Computed values

r²SCAN gives Zn2GeSiP4 (I-4) a unit cell dimension a of 5.412 angstrom and a unit-cell parameter c of 10.58 angstrom. rev-vdW-DF2 predicts that SnHg3Se4 (Pmn21) has a calculated Eg (direct) of 0.880 eV. r²SCAN predicts that Ba2NH (P-3m1) has a G_VRH of 18.37 GPa, a Hill Young's modulus EH of 46.60 GPa, an elastic constant C11 of 69.26 GPa, an elastic constant C12 of 37.05 GPa, an elastic constant C13 of 7.60 GPa and an elastic constant C33 of 64.60 GPa. TM predicts that ScPd6Ga2 (C2/m) (remark: doubtful: it includes the strain energy of another functional's geometry) has a formation enthalpy of -0.65 eV/atom. r²SCAN predicts that a neutral nickel-on-aluminum antisite in a sheet of Ni5AlSe2 (calculated in a cell of 32 atoms) (remark: doubtful) has a total spin moment per cell of 6.033 Bohr magnetons. PET-OMAD-S (machine-learned potential) predicts that a neutral zinc-on-gold antisite (14-fold site) in SrAu10Zn2 (P-1) (26-atom simulation cell, with respect to the elemental phases) has a formation energy E_f of -0.20 eV. PBEsol predicts that AgAt (F-43m) has an average volume per atom of 36.6 Å^3/atom. r²SCAN predicts that a ruthenium dopant on a hafnium site in Hf2Ge (I4/mcm) (sublattice concentration 1/16) has a DOS near EF (about ±0.4 eV) of 0.462 states/eV per atom. MS-B86bl predicts that ordered Zr0.2Ti0.8 (I4/m) (remark: doubtful: it includes the strain energy of another functional's geometry) has a formation enthalpy of 0.07 eV/atom. HSE12 predicts that the (11-20) surface of In3AlN3P (P3m1) (7.1 Å film) (remark: doubtful: this k-mesh is coarse for a metal) has an EA of 4.02 eV. PBEsol predicts that a neutral cadmium-on-tellurium antisite (site 3 of 3) in CdHgSTe (P3m1) (calculated in a cell of 36 atoms) has a total spin moment per cell of 0.091 Bohr magnetons and a highest spin moment of any atom of 0.014 Bohr magnetons. PBEsol gives a silver dopant on a ruthenium site in CaRuRhC2 (I-4m2) (sublattice concentration 1/5) a DOS near EF (about ±0.4 eV) of 0.299 states/eV per atom. HSE06 predicts that the (100) surface of VAu3 (P4/nmm) (7.8 Å film) has a calculated bandgap of 0.00 eV. PBEsol+DMFT predicts that a germanium dopant on a manganese site in tau-MnAl (P4/mmm) (sublattice concentration 1/16) has a largest paramagnetic-state d-shell local moment at long times of 2.756 Bohr magnetons and a largest instantaneous d-shell magnetic moment of 3.092 Bohr magnetons. r²SCAN predicts that the Pt4NiAg(1 0 1) surface (P4/mmm) (film thickness 10.7 Å) has a surface energy σ of 1.80 J m-2. v2-sregTM gives Ta3Pt5 (Cmmm) a DOS near EF (about ±0.4 eV) of 0.663 states/eV per atom. HSE06 gives the Ag5Sn(1 0 0) surface (Cmmm) (film thickness 4.2 Å) (remark: doubtful: it includes the strain energy of another functional's geometry) a surface energy σ of 0.78 J m-2. LDA gives a neutral Ru vacancy (next to 3 Ga and 6 U) in URuGa (P31m) (27-atom cell) a DOS near EF (about ±0.4 eV) of 1.565 states/eV per atom and a highest spin moment of any atom of 0.000 Bohr magnetons. PBEsol predicts that a nickel dopant on a chromium site in YCr2O6 (P-31m) (sublattice concentration 1/6) has a DOS near EF (about ±0.4 eV) of 0.450 states/eV per atom, a spin polarization near the Fermi level of 92.28 %, a total spin moment per cell of 7 Bohr magnetons and a highest spin moment of any atom of 1.346 Bohr magnetons. PET-OMat-S (machine-learned potential) predicts that CaCoSb2 (P4/nmm) has a lowest Γ-point phonon frequency excluding acoustic modes (imaginary reported as negative) of 27.20 cm⁻¹. HSE06 gives the Pd8SbP2(1 0 0) surface (C2/m) (film thickness 7.1 Å) a work function of 4.74 eV. r²SCAN predicts that LaY5Al4 (P4/mmm) has an average volume per atom of 25.9 Å^3/atom. r²SCAN gives a copper dopant on a nickel site in Ni2AgSn4 (R-3m) (sublattice concentration 1/8) a DOS near EF (about ±0.4 eV) of 0.352 states/eV per atom. PBEsol predicts that the Cs2AsF5(1 0 0) surface (I4mm) (film thickness 16.5 Å) has a surface energy σ of 0.16 J m-2.